Task: estimate the r2SCAN meta-GGA result for Ce on Hf's site in HfSiO4 (space group I41/amd).
Answer: Bader charge of the Ce atom in charge state 0 2.52 e and Bader charge of the Ce atom in charge state -1 2.19 e

Q: What does r2SCAN meta-GGA give for a Ce substitutional on Al in InAl3P4 (space group P-43m, #215) (an ordered alloy)?
A: The Bader charge of the Ce atom in charge state +1 is 1.74 e and the Bader charge of the Ce atom in charge state 0 is 1.68 e.

Q: What does r2SCAN meta-GGA give for Ce on Dy's site in Dy2O3 (space group Ia-3) (on the 8a site with 6 O neighbours at a mean 2.28 Å)?
A: The Bader charge of the Ce atom in charge state +1 is 2.35 e, the Bader charge of the Ce atom in charge state 0 is 2.08 e and the Bader charge of the Ce atom in charge state -1 is 1.74 e.

Q: What does r2SCAN meta-GGA give for a Ce substitutional on Zr in hafnium zirconate (space group P-1, #2) (an ordered alloy) (remark: this charge state isn't settled)?
A: The Bader charge of the Ce atom in charge state +2 is 2.41 e.